Simulation summary

HSE gives Cs$_{2}$CaBr$_{4}$ (space group I4/mmm) a calculated band gap of 5.61 eV.
r²SCAN predicts that BaCu$_{4}$As$_{2}$(0001) surface (space group R-3m) has a r2SCAN E$_{ads}$(H$_{2}$, molecular) of -0.07 eV.
the study of a molecule's splitting in DFT (r²SCAN, on a path from the gas that only a learned potential relaxed) predicts that AlB2-type gadolinium diboride(10-11) surface (remark: on (10−11)) has a ΔE‡_diss from H$_{2}$(g) (r²SCAN) of 0 eV.
r²SCAN gives potassium gallium sulfate (space group C2/m) a hole polaron level above the VBM of 2.54 eV and an energy gain upon hole self-trapping of 0.948 eV.
DEVSIM, from AMSET on r²SCAN's bands predicts that monoclinic zinc diarsenide (carriers: electrons, level: amset, length: 16, thickness: 5, oxide: 1, gates: 2, supply: 0.7, off: -8) (remark: with a gap too narrow to bar tunnelling) has an on-state current of the n-type transistor of 1403 μA/μm.
r²SCAN gives tetragonal Mo5Si3 (space group I4/mcm) an elongation ratio of the Wulff shape of 1, an ECS flatness of 1.037, an area fraction of the dominant facet family in the Wulff shape of 24 %, an area-weighted mean surface energy from the Wulff construction of 2.52 J/m^2, an E$_{f}$ of a 5 nm nanoparticle of -0.125 eV per atom and an equilibrium crystal shape (ECS) sphericity Ψ of 0.98.
r²SCAN predicts that the (10-1) surface of Mg3WO6 (space group P21/c) has an ionization potential (IP) of 7.71 eV.
r²SCAN predicts that FeCo$_{8}$ (space group I4/mmm) has a volume of 10.9 Å^3/atom.
r²SCAN predicts that UNi$_{8}$ (space group I4/mmm) has a bulk elastic modulus of 211 GPa.
r²SCAN predicts that LaMg$_{4}$Ir (space group Pmma) has a magnetization M of 0.00 μB per atom.
HSE gives ordered Ge$_{0.125}$Si$_{0.875}$ (space group P-43m) a formation energy from the elements of 0.01 eV per atom.
HSE gives PZT 80/20 (space group Cm) a calculated band gap of 3.96 eV.
band alignment (HSE06, as a correction to r²SCAN+U) gives the (0001) surface of SrNi4O8 (space group R-3m) (remark: about 3.3 eV more on a face of like energy) an E$_{v}$(GaAs) − E$_{v}$ at the HSE06 level of -2.06 eV.
r²SCAN predicts that the (010) surface of Y2MnSbO7 (space group Imma) has a surface energy per unit area of 1.04 J/m^2.
RPBE gives YNiB$_{4}$(111) surface (space group I4/mmm) (remark: on (111), next to B, Ni and Y) a dissociative chemisorption energy of H$_{2}$ with fragments on neighbouring sites at the RPBE level of -0.93 eV.
r²SCAN predicts that Cs3LaF6 (space group C2/m) has a volume of 25.6 Å^3/atom.
the study of doping limits (r²SCAN+rVV10, against HSE06's band edges) predicts that B3 aluminium antimonide has an E$_{C}$ − E$_{F}$ at the n-type doping limit of 0.00 eV.
r²SCAN gives Na$_{2}$Sn(SeO$_{4}$)$_{2}$ (space group R-3m) a density of 4.29 g/cm3, a decomposition energy ΔE$_{d}$ (compound minus competing phases) of 215 meV/atom and a cohesive energy of 3.75 eV per atom.
r²SCAN+D4 predicts that silicon monoselenide (space group Cmc2$_{1}$) has an interlayer slip barrier per unit area of 4.40 meV/Å² and an interlayer slip barrier (harder-to-shear interface if there are two) of 4.40 meV/Å².
r²SCAN gives V$_{3}$GaO (space group Cmcm) a formation energy from the elements of -0.98 eV per atom.
r²SCAN gives GdCd$_{2}$Sn (space group P4/mmm) a maximum atomic magnetic moment μ$_{max}$ of 7.21 Bohr magnetons, a saturation magnetization of 0.00 T, a magnitude of the spin polarization at the Fermi level of 0.00 % and an energy by which FM order is favored over the best competing order of -29 meV per magnetic atom.
BEEF-vdW predicts that La$_{2}$GdO$_{3}$ (space group P-3m1) (compare: mixture) has a formation energy calculated with the BEEF-vdW functional of -2.858 eV per atom, a Bayesian error estimate for the energy of formation (BEEF-vdW) of 0.282 eV per atom, a spread in the energy relative to the mixture of competing phases of 63 meV/atom and a fraction of the ensemble in which it is lower in energy than the mixture of competing phases of 22 %.
r²SCAN gives the (001) surface of In2AsTe (space group P4/mmm) (remark: perhaps lowered by a distortion) a surface energy per unit area of 0.21 J/m^2.
r²SCAN gives FeWN$_{2}$(10-10) surface (space group P6$_{3}$/mmc) an electron work function of 4.94 eV.
r²SCAN gives Ag$_{2}$Al$_{2}$Se$_{3}$S (space group C2) an E$_{form}$ of the lowest-energy stoichiometric antisite pair of 1.70 eV.
r²SCAN gives InTi$_{3}$N$_{2}$ (space group P6$_{3}$/mmc) a dω/dP of the highest-frequency Γ-point mode of 4.49 cm⁻¹ per GPa, a mode Grüneisen parameter γ$_{i}$ for the highest zone-centre optical mode of 1.44, a dω/dP of the highest Raman-active mode of 3.80 cm⁻¹ per GPa, a minimum Grüneisen parameter of zone-center modes above 50 cm⁻¹ of 1.10, a hydrostatic bulk modulus of 179 GPa and a highest Γ-point phonon frequency without LO–TO splitting of 557 cm^-1.
GLLB-SC gives Ga$_{2}$GeO$_{5}$ (space group Pnnm) a calculated minimum direct gap minus fundamental gap from GLLB-SC of 0.00 eV.
r²SCAN+rVV10, against HSE06's band edges gives bismuth replacing tellurium in ordered Mg$_{0.75}$Hg$_{0.25}$Te (space group P-43m) a donor energy level below the bottom of the conduction band of 1.48 eV, an acceptor level above the VBM of 0.94 eV, a trap depth of the deepest defect level, relative to the nearest band edge of 0.94 eV, a defect PL peak position of 0.70 eV and a classical capture barrier of 0.36 eV.
r²SCAN+rVV10 gives In$_{2}$AlAsSe$_{3}$ (space group Cm) a shear modulus of elasticity of 21 GPa and an E of 52 GPa.
r²SCAN gives a neutral lead monovacancy in Ba$_{3}$Pb$_{2}$MgO$_{8}$ (space group Pm) a vacancy-induced change in total magnetic moment of 0.00 Bohr magnetons.
r²SCAN predicts that an isolated Cd solute atom in ordered TiGe$_{1.5}$Si$_{0.5}$ (space group Pmma) has a solution energy of Cd of 0.43 eV, a solution enthalpy ΔH$_{sol}$ of Cd at the solid solubility limit of 0.43 eV and a volume change per Cd solute atom of 6.8 Å³.
r²SCAN+rVV10 predicts that BiSc$_{3}$S$_{6}$ (space group C2/c) has a m*$_{DOS}$,e of 1.77 m_0, a hole density-of-states effective mass of 1.62 m_0, a minimum CB to CB+1 separation ΔE$_{min}$ around the CBM of 0.00 eV, a lightest principal electron mass of 0.68 m_0, an effective electron mass m$_{n}$* in the direction of largest mass of 1.64 m_0 and an absolute CBM offset between spin channels of 0.00 eV.